## diamond cubic elemental silicon (Fd-3m), indium–zinc complex (In_Si–Zn_Si), charge 0, spin 1/2, about Cs symmetry, nucleus: Si with 3 Si at 2.32 to 2.36 Å and 1 In at 2.54 Å, 4.56 Å from the atom with the most spin, mean of 2 alike
DD-PBE0 on HSE06 geometries results
remark: the cell is far too small for this state; the isotropic part lacks core polarization
isotropic ²⁹Si hyperfine parameter A_iso: -5.89 MHz
²⁹Si dipolar hyperfine coupling T (A∥ = a_iso + 2T): -5.76 MHz